First-principles data

[r²SCAN+rVV10] zinc and zirconium co-doped Al0.75Sc0.25N, hexagonal BN-like polymorph with planarity enforced, 4.17% and 4.17% of cation sites respectively, σ = 0, single SQS configuration, Al32Sc12Zr2Zn2N48 (remark: not checked against measurements): energy relative to the wurtzite phase = 96.5 meV per formula unit
[r²SCAN+rVV10] Zn/Si co-doped rocksalt Al0.75Sc0.25N with 4.17% Zn and 4.17% Si on the cation sites, σ = 0, single SQS configuration, Al32Sc12Si2Zn2N48 (remark: this method missed its lab check): energy relative to the wurtzite phase = 202.2 meV per formula unit
[r²SCAN+rVV10] zb-ZnO:Sc with Sc on 12.5% of cation sites and compensating cation vacancies on 6.25%, σ = 0, single SQS configuration, Zn39Sc6O48 (remark: not checked against measurements): energy relative to the wurtzite phase = 30.4 meV per formula unit
[DFT (LDA)] zinc blende AlN co-doped with 4.17% Li and 4.17% P on the cation sites, σ = 0, single SQS configuration, Al44Li2P2N48 (remark: not checked against measurements): energy relative to the wurtzite phase = 72.5 meV per formula unit
[DFT-PBEsol] calcium and hafnium co-doped Al0.75Sc0.25N, hexagonal BN-like polymorph with planarity enforced, 8.33% and 8.33% of cation sites respectively, σ = 0, single SQS configuration, Al28Sc12Hf4Ca4N48 (remark: not checked against measurements): energy relative to the wurtzite phase = 43.9 meV per formula unit
[DFT (LDA)] Li/Si co-doped rocksalt GaN with 4.17% Li and 8.33% Si on the cation sites, σ = 0, single SQS configuration, Ga42Si4Li2N48 (remark: the same calculation in r2SCAN+rVV10 missed its lab check): energy relative to the wurtzite phase = 792.4 meV per formula unit
[r²SCAN+rVV10] zinc blende GaN co-doped with 12.5% Li and 12.5% Ta on the cation sites, σ = 0, single SQS configuration, Ga36Li6Ta6N48 (remark: not checked against measurements): energy relative to the wurtzite phase = -49.0 meV per formula unit
[r²SCAN+rVV10] Li/Hf co-doped rocksalt GaN with 4.17% Li and 8.33% Hf on the cation sites, σ = 0, single SQS configuration, Ga42Hf4Li2N48 (remark: this method missed its lab check): energy relative to the wurtzite phase = 668.0 meV per formula unit
[r²SCAN+rVV10] cubic (zinc blende) Al0.67Sc0.33N with 4.17% cation substitution by Si and 4.17% anion substitution by C, σ = 0, single SQS configuration, Al30Sc16Si2C2N46 (remark: not checked against measurements): energy relative to the wurtzite phase = 102.9 meV per formula unit
[DFT (LDA)] planar-constrained hexagonal h-GaN with 4.17% of the cations replaced by Cr, σ = 0, single SQS configuration, Ga46Cr2N48 (remark: not checked against measurements): energy relative to the wurtzite phase = 445.3 meV per formula unit
[DFT-PBEsol] indium and gadolinium co-doped AlN, hexagonal BN-like polymorph with planarity enforced, 16.7% and 16.7% of cation sites respectively, σ = 0, single SQS configuration, Al32In8Gd8N48 (remark: not checked against measurements): energy relative to the wurtzite phase = 243.4 meV per formula unit
[r²SCAN+rVV10] magnesium and silicon co-doped Al0.75Sc0.25N, hexagonal BN-like polymorph with planarity enforced, 4.17% and 4.17% of cation sites respectively, σ = 0, single SQS configuration, Al32Sc12Si2Mg2N48 (remark: not checked against measurements): energy relative to the wurtzite phase = 115.8 meV per formula unit
[r²SCAN+rVV10] rock salt Al0.75Sc0.25N with P on 2.08% of the anion sites, σ = 0, single SQS configuration, Al36Sc12PN47 (remark: this method missed its lab check): energy relative to the wurtzite phase = 210.9 meV per formula unit
[DFT (r2SCAN)] planar-constrained layered hexagonal phase of AlN with 8.33% of the cations replaced by Ti and 8.33% of the anions by C, σ = 0, single SQS configuration, Al44Ti4C4N44 (remark: not checked against measurements): energy relative to the wurtzite phase = 175.9 meV per formula unit
[r²SCAN+rVV10] zinc blende AlN co-doped with 8.33% Ga and 8.33% La on the cation sites, σ = 0, single SQS configuration, Al40Ga4La4N48 (remark: not checked against measurements): energy relative to the wurtzite phase = 45.0 meV per formula unit
[HSE06 on r²SCAN+rVV10 geometries] planar-constrained hexagonal h-Zn0.67Mg0.33O with 16.7% of the cations replaced by Ca, σ = 0, single SQS configuration, Zn24Mg16Ca8O48 (remark: not checked against measurements): energy relative to the wurtzite phase = 36.5 meV per formula unit